{"formula": "C on O's site with added H near the interface of amorphous HfO2 on amorphous InGaZnO4", "case": "6.7 Å into the amorphous InGaZnO4 from interface 1", "xc": "HSE06", "remark": "one site in one model; includes a wider rearrangement of the stack; an unsure charge correction; the passivant doesn't stay bonded at the defect; a nearby site is lower; a lower state of another sort isn't counted; not checked against measurements", "binding energy (positive if bound) relative to interstitial H 5.8 Å into the amorphous InGaZnO4 (Fermi level at the VBM of amorphous InGaZnO4) [eV]": -1.34, "binding energy (positive if bound) relative to interstitial H 5.8 Å into the amorphous InGaZnO4 (Fermi level at mid-gap of amorphous InGaZnO4) [eV]": -1.34}